DFT results

r²SCAN+rVV10 predicts that tetragonal ordered Hg0.5Zn0.5Te [P-4m2] has a G of 18 GPa and a Young's modulus E of 48 GPa.